a fit to the RPA's screening (on r²SCAN's bands) predicts that AgHgCdInSe4 (No. 82) has a range-separation parameter of 1.16 Å⁻¹.
a fit to the RPA's screening (on r²SCAN's bands) gives MoSeS (molybdenum sulfoselenide) (No. 164) a range-separation parameter of 1.35 Å⁻¹.
a fit to the RPA's screening (on r²SCAN's bands) gives Si2As2H7 (No. 2) a range-separation parameter of 1.11 Å⁻¹.
a fit to the RPA's screening (on r²SCAN's bands) gives ZrTaIr2SnSb (P-4m2) a range-separation parameter of 1.41 Å⁻¹.
a fit to the RPA's screening (on r²SCAN's bands) gives AgInSi2As4 (No. 82) a range-separation parameter of 1.21 Å⁻¹.
a fit to the RPA's screening (on r²SCAN's bands) predicts that Ba2SrH4Cl2 (I4/mmm) has a range-separation parameter of 1.25 Å⁻¹.
a fit to the RPA's screening (on r²SCAN's bands) predicts that Al2W3N6 (aluminum tungsten nitride) (No. 193) has a range-separation parameter of 1.49 Å⁻¹.
a fit to the RPA's screening (on r²SCAN's bands) predicts that Al2Te2O9 (No. 167) has a range-separation parameter of 1.47 Å⁻¹.
a fit to the RPA's screening (on r²SCAN's bands) predicts that W12Te2Se11S11 (P31m) has a range-separation parameter of 1.33 Å⁻¹.
a fit to the RPA's screening (on r²SCAN's bands) predicts that Na6SeS5 (No. 157) has a range-separation parameter of 1.16 Å⁻¹.
a fit to the RPA's screening (on r²SCAN's bands) gives LiBaAl3N4 (lithium barium aluminum nitride) (No. 84) a range-separation parameter of 1.35 Å⁻¹.
a fit to the RPA's screening (on r²SCAN's bands) predicts that NdAgS2 (R-3m) has a range-separation parameter of 1.31 Å⁻¹.
a fit to the RPA's screening (on r²SCAN's bands) predicts that ordered AlSb0.2As0.8 (No. 82) has a range-separation parameter of 1.17 Å⁻¹.
a fit to the RPA's screening (on r²SCAN's bands) predicts that ordered Sr0.5Ca0.5HfO3 (No. 146) has a range-separation parameter of 1.45 Å⁻¹.
a fit to the RPA's screening (on r²SCAN's bands) gives SrLuMgGa2Se6F (No. 149) a range-separation parameter of 1.20 Å⁻¹.
a fit to the RPA's screening (on r²SCAN's bands) gives NaBiTi2O6 (BNT) (No. 107) a range-separation parameter of 1.36 Å⁻¹.